Simulation summary

| Crystal | Case | Method | Remark | Result |
|---|---|---|---|---|
| a-Al₂O₃/β-Ga₂O₃(2̄01) | model's 20 O atoms bonded to four Ga in the β-Ga2O3 in a stack | PBEsol on HSE06 geometries | atoms' shifts narrowly missed their lab check; one small model of the interface; the glass has partly ordered | mean initial-state O 1s binding-energy shift (relative to the mean line inside the β-Ga2O3) 0.25 eV; lowest initial-state O 1s binding-energy shift (relative to the mean line inside the β-Ga2O3) -0.03 eV; highest initial-state O 1s binding-energy shift (relative to the mean line inside the β-Ga2O3) 0.45 eV |
| amorphous InGaZnO4 of low density (5.53 g/cm³) | 12 O atoms (those within 4 Å of the defect) at an O vacancy holding one H (charge +1; as H on metal; the missing O was bonded to 2 In, 1 Ga and 1 Zn; nearest metals Ga at 1.7 Å, Zn at 2.0 Å, In at 2.6 Å, In at 2.9 Å and Ga at 3.2 Å) | DFT-r2SCAN | not checked against measurements; a learned potential made the glass; without the cell's charged background, about 0.2 eV higher per unit of positive charge | mean initial-state ΔEB(O 1s) relative to the same atoms with no defect 0.12 eV |
| amorphous In-Ga-Zn-O (In:Ga:Zn = 5:1:6) | 14 O atoms (those within 4 Å of the defect) at an O vacancy holding two H (charge 0; as two H on metals; the missing O was bonded to 3 In; nearest metals In at 2.0 Å, In at 2.4 Å, In at 2.5 Å, In at 2.6 Å and In at 3.1 Å) | DFT-r2SCAN | not checked against measurements; a learned potential made the glass; includes a lasting rearrangement of the glass | mean initial-state ΔEB(O 1s) relative to the same atoms with no defect -0.05 eV |
| amorphous In-Ga-Zn-O (In:Ga:Zn = 4:1:1) | 17 non-hydroxyl O atoms (those within 4 Å of the defect) at an O vacancy holding two H (charge +2; as one H on metal and a hydroxyl; the missing O was bonded to 3 In and 1 Ga; nearest metals In at 2.2 Å, In at 2.2 Å, In at 2.3 Å, Ga at 2.4 Å and In at 3.1 Å) | DFT-r2SCAN | not checked against measurements; a learned potential made the glass; without the cell's charged background, about 0.2 eV higher per unit of positive charge | mean initial-state ΔEB(O 1s) relative to the same atoms with no defect 0.24 eV |
| amorphous ternary oxide containing indium and zinc in a mole ratio of 1 to 1 | 13 O atoms (those within 4 Å of the defect) at an O vacancy holding one H (charge -1; as H on metal; the missing O was bonded to 2 In and 1 Zn; nearest metals In at 1.9 Å, Zn at 2.1 Å, In at 2.2 Å, In at 3.2 Å and Zn at 3.6 Å) | DFT-r2SCAN | not checked against measurements; a learned potential made the glass; the structure isn't a minimum in HSE06; it may ionize in a larger cell; metals trap two of the electrons, and in HSE06 such forms are almost never as stable as charge +1; without the cell's charged background, about 0.2 eV higher per unit of positive charge | mean initial-state ΔEB(O 1s) relative to the same atoms with no defect 0.01 eV |
| amorphous Ga2O3 | 11 non-hydroxyl O atoms (those within 4 Å of the defect) at interstitial H (charge -1; as a hydroxyl; nearest metals Ga at 2.4 Å, Ga at 2.5 Å, Ga at 2.5 Å, Ga at 2.6 Å and Ga at 2.9 Å) | DFT-r2SCAN | not checked against measurements; a learned potential made the glass; metals trap two of the electrons, and in HSE06 such forms are almost never as stable as charge +1; without the cell's charged background, about 0.2 eV higher per unit of positive charge | mean initial-state ΔEB(O 1s) relative to the same atoms with no defect -0.06 eV |
| amorphous In-Ga-Zn-O (In:Ga:Zn = 5:1:3) | 11 non-hydroxyl O atoms (those within 4 Å of the defect) at interstitial H (charge -1; as a hydroxyl; nearest metals Zn at 2.3 Å, Zn at 2.6 Å, Zn at 2.6 Å, In at 2.7 Å and Ga at 3.0 Å) | DFT-r2SCAN | not checked against measurements; a learned potential made the glass; it may ionize in a larger cell; metals trap two of the electrons, and in HSE06 such forms are almost never as stable as charge +1; without the cell's charged background, about 0.2 eV higher per unit of positive charge | mean initial-state ΔEB(O 1s) relative to the same atoms with no defect 0.02 eV |
| metal-insulator-metal stack (amorphous SiO₂, Ru(0001) electrodes, O excess of 1.1 atoms/nm²) | model's 3 O atoms bonded to two Ru and one Si in the amorphous SiO2 in a stack | PBEsol on r²SCAN geometries | atoms' shifts narrowly missed their lab check; one small model of the interface; the shift's zero is unsure by a few tenths of an eV | mean initial-state ΔEB(O 1s) relative to the mean EB at 3–5.5 Å from the metal in amorphous SiO₂ 0.31 eV; minimum initial-state ΔEB(O 1s) relative to the mean EB at 3–5.5 Å from the metal in amorphous SiO₂ 0.25 eV; maximum initial-state contribution to the O 1s binding-energy shift, measured from the mean line 3 to 5.5 Å into the amorphous SiO₂ from the metal 0.39 eV |
| amorphous In-Ga-Zn oxide (In:Ga:Zn = 2:2:1) | 12 O atoms (those within 4 Å of the defect) at interstitial H (charge -1; as H on metal; nearest metals In at 1.8 Å, In at 2.0 Å, Ga at 2.8 Å, In at 3.1 Å and Zn at 3.2 Å) | DFT-r2SCAN | not checked against measurements; a learned potential made the glass; usually not the lowest form at this charge; without the cell's charged background, about 0.2 eV higher per unit of positive charge | mean initial-state ΔEB(O 1s) relative to the same atoms with no defect -0.11 eV |
| amorphous ternary oxide containing indium and zinc in a mole ratio of 5 to 1 | 11 O atoms (those within 4 Å of the defect) at interstitial H (charge -1; as H on metal; nearest metals Zn at 1.6 Å, In at 1.9 Å, In at 2.9 Å, Zn at 3.1 Å and In at 3.5 Å) | DFT-r2SCAN | not checked against measurements; a learned potential made the glass; usually not the lowest form at this charge; without the cell's charged background, about 0.2 eV higher per unit of positive charge | mean initial-state ΔEB(O 1s) relative to the same atoms with no defect -0.09 eV |
| amorphous ternary oxide containing indium and zinc in a mole ratio of 1 to 5 | 12 O atoms (those within 4 Å of the defect) at an O vacancy holding one H (charge -1; as H on metal; the missing O was bonded to 1 In and 3 Zn; nearest metals Zn at 1.8 Å, Zn at 2.2 Å, In at 2.3 Å, Zn at 2.5 Å and Zn at 3.1 Å) | DFT-r2SCAN | not checked against measurements; a learned potential made the glass; it may ionize in a larger cell; metals trap two of the electrons, and in HSE06 such forms are almost never as stable as charge +1; without the cell's charged background, about 0.2 eV higher per unit of positive charge | mean initial-state ΔEB(O 1s) relative to the same atoms with no defect 0.01 eV |
| amorphous In-Zn oxide (In:Zn = 1:3) | 9 non-hydroxyl O atoms (those within 4 Å of the defect) at interstitial H (charge +1; as a hydroxyl; nearest metals Zn at 2.3 Å, In at 2.5 Å, Zn at 2.7 Å, Zn at 2.7 Å and Zn at 2.8 Å) | DFT-r2SCAN | not checked against measurements; a learned potential made the glass; includes a lasting rearrangement of the glass; without the cell's charged background, about 0.2 eV higher per unit of positive charge | mean initial-state ΔEB(O 1s) relative to the same atoms with no defect -0.11 eV |
| amorphous In-Ga-Zn oxide (In:Ga:Zn = 1:1:4) | 10 O atoms (those within 4 Å of the defect) at an O vacancy (charge +2; the missing O was bonded to 1 In, 1 Ga and 1 Zn; nearest metals In at 2.2 Å, Zn at 2.3 Å, Ga at 2.8 Å, Zn at 3.1 Å and Zn at 3.4 Å) | DFT-r2SCAN | not checked against measurements; a learned potential made the glass; without the cell's charged background, about 0.2 eV higher per unit of positive charge | mean initial-state ΔEB(O 1s) relative to the same atoms with no defect 0.21 eV |
| amorphous ternary oxide containing gallium and zinc in a mole ratio of 1 to 5 | 10 non-hydroxyl O atoms (those within 4 Å of the defect) at interstitial H (charge -1; as a hydroxyl; nearest metals Zn at 2.4 Å, Zn at 2.4 Å, Zn at 2.6 Å, Zn at 2.6 Å and Zn at 2.7 Å) | DFT-r2SCAN | not checked against measurements; a learned potential made the glass; metals trap two of the electrons, and in HSE06 such forms are almost never as stable as charge +1; includes a lasting rearrangement of the glass; without the cell's charged background, about 0.2 eV higher per unit of positive charge | mean initial-state ΔEB(O 1s) relative to the same atoms with no defect -0.16 eV |
| amorphous ternary oxide containing indium and gallium in a mole ratio of 2 to 1 | 13 O atoms (those within 4 Å of the defect) at interstitial H (charge -1; as H on metal; nearest metals In at 1.9 Å, In at 1.9 Å, Ga at 2.5 Å, Ga at 2.6 Å and In at 3.2 Å) | DFT-r2SCAN | not checked against measurements; a learned potential made the glass; usually not the lowest form at this charge; includes a lasting rearrangement of the glass; without the cell's charged background, about 0.2 eV higher per unit of positive charge | mean initial-state ΔEB(O 1s) relative to the same atoms with no defect -0.13 eV |
| amorphous In-Ga-Zn-O (In:Ga:Zn = 2:1:1) | 12 non-hydroxyl O atoms (those within 4 Å of the defect) at interstitial H (charge +1; as a hydroxyl; nearest metals Ga at 2.5 Å, Zn at 2.6 Å, In at 2.7 Å, Zn at 2.8 Å and In at 3.0 Å) | DFT-r2SCAN | not checked against measurements; a learned potential made the glass; includes a lasting rearrangement of the glass; without the cell's charged background, about 0.2 eV higher per unit of positive charge | mean initial-state ΔEB(O 1s) relative to the same atoms with no defect 0.13 eV |
| amorphous In-Ga-Zn oxide (In:Ga:Zn = 1:1:2) | 13 non-hydroxyl O atoms (those within 4 Å of the defect) at interstitial H (charge -1; as a hydroxyl; nearest metals Zn at 2.4 Å, Zn at 2.5 Å, Zn at 2.6 Å, In at 2.8 Å and Zn at 3.1 Å) | DFT-r2SCAN | not checked against measurements; a learned potential made the glass; it may ionize in a larger cell; metals trap two of the electrons, and in HSE06 such forms are almost never as stable as charge +1; without the cell's charged background, about 0.2 eV higher per unit of positive charge | mean initial-state ΔEB(O 1s) relative to the same atoms with no defect -0.13 eV |
| amorphous In-Ga-Zn-O (In:Ga:Zn = 3:1:2) | 12 O atoms (those within 4 Å of the defect) at an O vacancy (charge +2; the missing O was bonded to 2 In and 1 Ga; nearest metals In at 2.2 Å, In at 2.5 Å, Ga at 3.0 Å, Ga at 3.1 Å and In at 3.3 Å) | DFT-r2SCAN | not checked against measurements; a learned potential made the glass; includes a lasting rearrangement of the glass; without the cell's charged background, about 0.2 eV higher per unit of positive charge | mean initial-state ΔEB(O 1s) relative to the same atoms with no defect -0.03 eV |
| amorphous ternary oxide containing indium and zinc in a mole ratio of 1 to 2 | 10 non-hydroxyl O atoms (those within 4 Å of the defect) at interstitial H (charge -1; as a hydroxyl; nearest metals Zn at 2.3 Å, Zn at 2.6 Å, Zn at 2.6 Å, Zn at 2.6 Å and Zn at 2.7 Å) | DFT-r2SCAN | not checked against measurements; a learned potential made the glass; it may ionize in a larger cell; metals trap two of the electrons, and in HSE06 such forms are almost never as stable as charge +1; without the cell's charged background, about 0.2 eV higher per unit of positive charge | mean initial-state ΔEB(O 1s) relative to the same atoms with no defect -0.03 eV |
| amorphous ternary oxide containing indium and zinc in a mole ratio of 2 to 1 | 10 O atoms (those within 4 Å of the defect) at an O vacancy holding one H (charge +1; as H on metal; the missing O was bonded to 3 In and 1 Zn; nearest metals Zn at 1.8 Å, In at 2.1 Å, In at 2.3 Å, In at 2.6 Å and In at 3.4 Å) | DFT-r2SCAN | not checked against measurements; a learned potential made the glass; without the cell's charged background, about 0.2 eV higher per unit of positive charge | mean initial-state ΔEB(O 1s) relative to the same atoms with no defect 0.12 eV |
| amorphous In-Ga-Zn-O (In:Ga:Zn = 4:2:3) | 12 O atoms (those within 4 Å of the defect) at interstitial H (charge -1; as H on metal; nearest metals In at 1.9 Å, Ga at 2.0 Å, Ga at 2.1 Å, Ga at 2.8 Å and Zn at 3.4 Å) | DFT-r2SCAN | not checked against measurements; a learned potential made the glass; usually not the lowest form at this charge; without the cell's charged background, about 0.2 eV higher per unit of positive charge | mean initial-state ΔEB(O 1s) relative to the same atoms with no defect -0.13 eV |
| Al₂O₃/SiO₂ gate stack on Si(001) | model's 3 O atoms bonded to two Al in the amorphous Al2O3 in a stack | PBEsol on HSE06 geometries | atoms' shifts narrowly missed their lab check; one small model of the interface; includes this model's interface dipole | site-averaged O 1s core-level binding-energy shift (initial-state approximation, referenced to the mean inside the amorphous SiO₂ layer on the upper face of the channel) -0.80 eV; lowest initial-state O 1s binding energy relative to its average within the amorphous SiO₂ film on the top face of the channel -1.38 eV; highest O 1s binding energy shift neglecting final-state effects, measured from the average line inside the amorphous SiO₂ atop the channel -0.43 eV |
| amorphous In-Ga oxide (In:Ga = 1:2) | 14 O atoms (those within 4 Å of the defect) at an O vacancy holding one H (charge -1; as H on metal; the missing O was bonded to 1 In and 3 Ga; nearest metals In at 2.0 Å, Ga at 2.1 Å, Ga at 2.2 Å, Ga at 2.4 Å and Ga at 3.2 Å) | DFT-r2SCAN | not checked against measurements; a learned potential made the glass; metals trap two of the electrons, and in HSE06 such forms are almost never as stable as charge +1; without the cell's charged background, about 0.2 eV higher per unit of positive charge | mean initial-state ΔEB(O 1s) relative to the same atoms with no defect -0.01 eV |
| amorphous ternary oxide containing gallium and zinc in a mole ratio of 2 to 1 | 13 non-hydroxyl O atoms (those within 4 Å of the defect) at interstitial H (charge -1; as a hydroxyl; nearest metals Ga at 2.5 Å, Ga at 2.5 Å, Zn at 2.9 Å, Ga at 3.0 Å and Ga at 3.2 Å) | DFT-r2SCAN | not checked against measurements; a learned potential made the glass; metals trap two of the electrons, and in HSE06 such forms are almost never as stable as charge +1; includes a lasting rearrangement of the glass; without the cell's charged background, about 0.2 eV higher per unit of positive charge | mean initial-state ΔEB(O 1s) relative to the same atoms with no defect -0.13 eV |